First-principles data

| formula | space group | case | method | net moment [μB/atom] |
|---|---|---|---|---|
| Sr2RuTaO6 | P4/mmm | (001) plane strained biaxially by +1.6% | r2SCAN | 0.11 |
| CaFeOS | Cmc2_1 | (001) plane strained biaxially by -1.5% | vdW-DF-cx | 0.00 |